First-principles data

* GaInMn₆C₂ (space group P4/mmm), -1.5% biaxial strain in the (001) plane: AM05 net moment 0.96 μB per atom
* ZnPbO₂ (space group P4/nmm): r2SCAN meta-GGA mean electron mass 0.29 electron masses